DFT results

gaseous TaCl4(OMe)⁻, doublet, anion of: tetrachloro(methoxo)tantalum; ωB97X-D3(BJ); largest Cl–Ta–O bond angle: 121 deg